DFT results

SnSiC2 (space group P63mc) by PBE+D3 => compression modulus 158 GPa